Simulation summary

[GFN1-xTB (tight binding)] Ti3AlO6 in R3, neutral Ti vacancy (site 3 of 3), cell size N_atoms = 40: density of states within about 0.4 eV of the Fermi energy = 0.173 states/eV per atom
[GGA-PBEsol] Ga4Al2Sb3As3 in Cm, (010) surface, 18.8 Å film: average nearest-neighbor distance ⟨dNN⟩ = 2.505 Å, film thickness (nucleus to nucleus) = 17.69 Å, minimum atomic pair distance r_min = 2.434 Å
[PBE+D3(BJ)] InGaSb2 in I-42d: V/N = 32.1 Å^3/atom
[GGA-PBE] TaNbAsP in Imm2: lattice parameter a = 3.390 Å, unit cell dimension b = 3.416 Å, c lattice constant = 11.61 Å, ρ = 9.380 g/cm³, average nearest-neighbor distance ⟨dNN⟩ = 2.564 Å, minimum atomic pair distance r_min = 2.535 Å
[r²SCAN] ZrNCl in R-3m, sheet, 1 layer: harmonic average of the effective mass of holes over crystal directions = 2.172 m0
[r²SCAN] Zn4SSeTe2 in Amm2: calculated maximum gap around the Fermi energy = 1.416 eV, calculated gap between the highest occupied and lowest unoccupied levels = 1.416 eV
[TASK] HgZnS2 in R3m, neutral Zn on the Hg site, cell size N_atoms = 28: calculated maximum gap around the Fermi energy = 1.676 eV, calculated gap between the highest occupied and lowest unoccupied levels = 1.676 eV
[GGA-PBE] Ta2Se5 in Pmmn, sheet, 1 layer (remark: doubtful: it includes the strain energy of another functional's geometry): formation energy per atom = -0.46 eV/atom
[r²SCAN] Mg2CdZnO4 in Pm (remark: doubtful): harmonic average of the effective mass of holes over crystal directions = 1.230 m0
[GGA-PBEsol] CuAu-type NaBi: density of states within about 0.2 eV of the Fermi energy = 0.383 states/eV per atom, Fermi velocity averaged over the Fermi surface = 10.10 10⁵ m/s
[r²SCAN] Ba3P4 in Cc, Y substituting for Ba (site 2 of 2), 1 in 12: calculated maximum gap around the Fermi energy = 0.707 eV, calculated gap between the highest occupied and lowest unoccupied levels = 0.000 eV
[GGA-PBEsol] InGaS3 in Cc: minimum atomic pair distance r_min = 2.225 Å